{"formula": "trigonal ZnCd5S2Te4", "sg": "P3m1, #156", "xc": "DFT (r2SCAN)", "ρ [g/cm³]": 5.420, "nearest-neighbor distance averaged over all atoms [Å]": 2.638, "length of lattice vector a [Å]": 4.420, "cell parameter along the c axis [Å]": 21.76, "average of the 4 shortest interatomic distances from the Zn site [Å]": 2.604}
{"formula": "hexagonal ordered SnSe1.5Te0.5", "sg": "P-6m2, #187", "xc": "MS2", "remark": "doubtful", "N(E) within ~0.4 eV of EF [states/eV per atom]": 0.427}
{"formula": "CdSb2", "sg": "I4122", "case": "-1.5% biaxial strain in the (110) plane", "xc": "DFT (r2SCAN)", "length of lattice vector a [Å]": 8.688, "cell parameter along the c axis [Å]": 4.997, "ρ [g/cm³]": 6.270, "nearest-neighbor distance averaged over all atoms [Å]": 2.847, "minimum first-shell coordination distance d_min of Cd [Å]": 2.886, "maximum first-shell Cd–neighbour separation r_max [Å]": 2.901}
{"formula": "ZrWS4", "sg": "Cm", "xc": "optB86b-vdW", "enthalpy of formation [eV atom⁻¹]": -1.2}
{"formula": "cubic Be5Cu", "sg": "F-43m, #216", "xc": "MACE-MPA-0 (machine-learned potential)", "remark": "without LO-TO splitting", "highest-frequency Γ mode without LO–TO splitting [cm-1]": 860}
{"formula": "cubic CdRhPdZn", "sg": "F-43m, #216", "case": "lattice parameters set to MgRhPdZn values", "xc": "rSCAN", "N(E) within ~0.2 eV of EF [states/eV per atom]": 0.195, "⟨vF⟩ [10⁵ m/s]": 8.869}
{"formula": "orthorhombic NbAu", "sg": "Pmma, #51", "xc": "OFR2", "average volume per atom [Å3/atom]": 17}
{"formula": "tetragonal Ge5SSe3Te", "sg": "I4mm, #107", "xc": "HISS", "me* [m_0]": 0.21}